one Cl atom replacing one O atom in a-InGaZnO4 cooled at a rate of 270 K ps⁻¹, where the removed O had bonds to Ga (1.83 Å), Zn (2.02 Å) and In (2.14 and 2.21 Å) by HSE06 (relaxed in HSE06) (remark: a learned potential made the glass; not checked against measurements; one site in one model) → energy of reaction of ½Cl2 with the oxygen vacancy of charge 0 to give a filled site of charge +1 (Fermi level at the bottom of the conduction band, negative if energetically favourable) -0.98 eV, energy of reaction of ½Cl2 with the oxygen vacancy of charge +2 to give a filled site of charge +1 (Fermi level at the bottom of the conduction band, negative if energetically favourable) -1.42 eV